Calculated properties

- O8Pt3Sr2 in R-3m, rhombohedral, ISPIN = 1: DFT (r2SCAN) volume 14.3 Å³/atom